First-principles data

Crystal & Symmetry & Method & K$_{0}$ [GPa] \\
\hline
Sc$_{4}$Ir$_{7}$Ga$_{6}$ & Im-3m & r2SCAN & 180 \\